Compound & Symmetry & Theory & Result \\
\hline
Ir$_3$Ga & Pm$\bar{3}$m & rev-vdW-DF2 & lowest optical phonon at the zone centre (negative if imaginary) 74.46 cm⁻¹ \\
ordered NiGe$_{0.25}$Si$_{0.75}$ & Amm2 & DFT-r2SCAN & longest distance from Ni to its first shell of neighbours 2.970 Å \\